Rh2Pt9Cu (P4/mmm) by DFT-r2SCAN => formation energy -0.05 eV atom⁻¹
MgTi₃N (Cmcm) by DFT-r2SCAN => volume-specific absorption cross-section σ_abs/V of a small sphere in H₂O (400–700 nm) 19 μm²/μm³, volume-specific absorption cross-section σ_abs/V of a small sphere in H₂O (700–1350 nm) 4.8 μm²/μm³
La₃O₂N (Fddd) by DFT-r2SCAN => NN La–N separation 2.57 Å, NN La–O separation 2.57 Å
Y₈CoAg₂ (Cm) by DFT-r2SCAN => cell volume per atom 27.7 Å³/atom
Sr2VS4 (P21/m) by r2SCAN+rVV10 => mean atoms-in-molecules (AIM) charge on Sr 1.56 e, mean atoms-in-molecules (AIM) charge on V 1.53 e, mean atoms-in-molecules (AIM) charge on S -1.16 e
Mg₂AgGa₅ (I4/mmm) by DFT-r2SCAN => bare conduction-electron plasma energy Ep 8.55 eV, smallest principal value of unscreened ħω_p 8.32 eV, position of the lowest plasmon resonance 13.13 eV, plasmonic quality factor −ε1/ε2 at 633 nm 1.8, solar-weighted absorptance of an optically thick sample 13 %, fraction of daylight transmitted by a 10-nm-thick film 14 %
YNi₂In₃ (P6/mmm) by DFT-r2SCAN => volume-specific absorption cross-section σ_abs/V of a small sphere in H₂O (400–700 nm) 16 μm²/μm³, volume-specific absorption cross-section σ_abs/V of a small sphere in H₂O (700–1350 nm) 9.1 μm²/μm³
Rb₂BaH₄ (I4̄2d) by DFT-r2SCAN => VB1–VB2 splitting 0.00 eV
La₆SiSe₃S₂ (C2/m) by r2SCAN+rVV10 => optical dielectric constant (real part, 633 nm) 0.97, imaginary permittivity ε″ at 633 nm 4.7
C₁₃H₁₁N₃O₃S (C2) by r2SCAN+rVV10 => VB1–VB2 splitting 0.02 eV
TiTa2Nb2 (C2/m) by DFT-r2SCAN => bulk modulus B0 171 GPa
Co4RhIr (F-43m), 193Ir Mössbauer spectrum by DFT-r2SCAN => isomer shift (IS) at the Ir site relative to Ir metal -0.37 mm/s, Ir quadrupole splitting 0.00 mm/s
SrMoSbO6 (P-31c) by r2SCAN+U shifted to the HSE06 gap => computed E_onset − Eg 0.22 eV, direct-transition absorption onset at α = 10 × 10⁴ cm⁻¹ 3.38 eV, absorption coefficient at 589 nm from direct transitions 0.67 per μm, theoretical maximum power conversion efficiency of a 0.5 μm thick solar cell from direct absorption 16.7 %
LaYbZn₂ (Fm3̄m) by DFT-r2SCAN => mean atoms-in-molecules (AIM) charge on La 1.15 e, mean atoms-in-molecules (AIM) charge on Yb 1.21 e, mean atoms-in-molecules (AIM) charge on Zn -1.18 e
Ge₂SbS₃ (P2₁/m) by r2SCAN+rVV10 => mean Ge Bader volume 16.8 Å3, mean Sb Bader volume 25.2 Å3, mean S Bader volume 27.2 Å3
FeVO₄ (iron vanadate) (P1̄) by r2SCAN+U+rVV10 => stiffness matrix element C11 183 GPa, stiffness matrix element C12 72.7 GPa, stiffness matrix element C13 66.3 GPa, stiffness matrix element C22 156 GPa, stiffness matrix element C23 53.0 GPa, stiffness matrix element C33 177 GPa